First-principles data

crystal  case  method  remark  Ga 1s BE shift (initial state only) vs. mean Ga BE of the defect-free film [eV]  change in the atom's initial-state Ga 1s binding energy on introducing the defect [eV]
amorphous In-Ga-Zn oxide (In:Ga:Zn = 1:4:1)  Ga atom (bonded to 4 O; 2.26 Å from the defect) at an O vacancy (charge +2; the missing O was bonded to 3 Ga; nearest metals Ga at 2.3 Å, Ga at 2.3 Å, Ga at 2.9 Å, Zn at 3.0 Å and Ga at 3.0 Å)  DFT (r2SCAN)  not checked against measurements; a learned potential made the glass; includes a lasting rearrangement of the glass; without the cell's charged background, about 0.2 eV higher per unit of positive charge; with the core hole its sign may differ  0.29  -0.08
amorphous gallium zinc oxide with an atomic Ga:Zn ratio of 1:1  Ga atom (bonded to 4 O; 3.61 Å from the defect) at interstitial H (charge -1; as H on metal; nearest metals Zn at 1.7 Å, Zn at 1.7 Å, Zn at 3.2 Å, Ga at 3.3 Å and Ga at 3.3 Å)  DFT (r2SCAN)  not checked against measurements; a learned potential made the glass; usually not the lowest form at this charge; without the cell's charged background, about 0.2 eV higher per unit of positive charge; with the core hole its sign may differ  -0.37  -0.04
amorphous In-Ga-Zn-O (In:Ga:Zn = 1:1:2)  Ga atom (bonded to 4 O; 3.71 Å from the defect) at an O vacancy with one H 2.1 Å away (charge -1; as H on metal; the missing O was bonded to 1 Ga and 3 Zn; the metals nearest to the vacant site are Ga at 1.5 Å, Zn at 1.7 Å, Zn at 1.8 Å, Zn at 2.0 Å and Zn at 3.3 Å)  DFT (r2SCAN)  not checked against measurements; a learned potential made the glass; it may ionize in a larger cell; metals trap two of the electrons, and in HSE06 such forms are almost never as stable as charge +1; without the cell's charged background, about 0.2 eV higher per unit of positive charge; with the core hole its sign may differ  -0.10  -0.07
amorphous indium gallium oxide with an atomic In:Ga ratio of 1:2  Ga atom (bonded to 4 O; 4.00 Å from the defect) at interstitial H (charge -1; as H on metal; nearest metals Ga at 1.5 Å, In at 2.7 Å, Ga at 2.8 Å, Ga at 3.5 Å and Ga at 3.6 Å)  DFT (r2SCAN)  not checked against measurements; a learned potential made the glass; usually not the lowest form at this charge; includes a lasting rearrangement of the glass; without the cell's charged background, about 0.2 eV higher per unit of positive charge; with the core hole its sign may differ  0.13  -0.17
amorphous indium gallium oxide with an atomic In:Ga ratio of 2:1  Ga atom (bonded to 4 O; to 5 O without the defect; 3.24 Å from the defect) at two interstitial H from a split H2 (charge 0; as one H on metal and a hydroxyl; the metals nearest to either H are In at 1.7 Å, Ga at 2.5 Å, In at 2.7 Å, In at 2.8 Å and In at 3.0 Å)  DFT (r2SCAN)  not checked against measurements; a learned potential made the glass; with the core hole its sign may differ  0.03  0.04
amorphous indium gallium oxide with an atomic In:Ga ratio of 1:1  Ga atom (bonded to 4 O; 2.66 Å from the defect) at interstitial H (charge -1; as H on metal; nearest metals In at 1.8 Å, In at 2.1 Å, Ga at 2.7 Å, In at 3.2 Å and Ga at 3.4 Å)  DFT (r2SCAN)  not checked against measurements; a learned potential made the glass; usually not the lowest form at this charge; includes a lasting rearrangement of the glass; without the cell's charged background, about 0.2 eV higher per unit of positive charge; with the core hole its sign may differ  -0.11  -0.05
amorphous Ga-Zn oxide (Ga:Zn = 5:1)  Ga atom (bonded to 4 O; 3.08 Å from the defect) at an O vacancy with one H 2.4 Å away (charge -1; as H on metal; the missing O was bonded to 3 Ga; the metals nearest to the vacant site are Ga at 1.5 Å, Ga at 1.7 Å, Ga at 2.1 Å, Ga at 3.1 Å and Zn at 3.4 Å)  DFT (r2SCAN)  not checked against measurements; a learned potential made the glass; metals trap two of the electrons; without the cell's charged background, about 0.2 eV higher per unit of positive charge; with the core hole its sign may differ  0.11  0.08
amorphous indium gallium oxide with an atomic In:Ga ratio of 1:5  Ga atom (bonded to 4 O; 2.31 Å from the defect) at interstitial H (charge -1; as a hydroxyl; nearest metals Ga at 2.3 Å, Ga at 2.6 Å, In at 2.7 Å, Ga at 2.8 Å and Ga at 3.1 Å)  DFT (r2SCAN)  not checked against measurements; a learned potential made the glass; metals trap two of the electrons, and in HSE06 such forms are almost never as stable as charge +1; without the cell's charged background, about 0.2 eV higher per unit of positive charge; with the core hole its sign may differ  0.61  0.13